First-principles data

## Bi1 O4 S2 Sc3 (Amm2, #38)
MACE-MPA-0 (machine-learned potential) results
remark: doubtful: the cell and its end members may not have kept one structure
enthalpy of mixing ΔH$_{mix}$ from the I4/mmm end members Bi$_2$O$_2$S and Sc$_2$O$_2$S: 28.27 meV atom⁻¹

## ScBiO2S (Cmcm)
DFT-PBEsol results
remark: doubtful: the cell and its end members may not have kept one structure
enthalpy of mixing ΔH$_{mix}$ from the I4/mmm end members Bi$_2$O$_2$S and Sc$_2$O$_2$S: 40.82 meV atom⁻¹